DFT results

Compound & Functional & Remark & Reaction barrier measured from the adsorbed reactant [eV] & TS energy vs. gas-phase reactant [eV] \\
\hline
WCl6* → WCl5* + Cl* on W(110) & RPBE//rev-vdW-DF2 & it probably has a faster way to split; the top lies below the separated reactants or products & -0.03 & -1.67 \\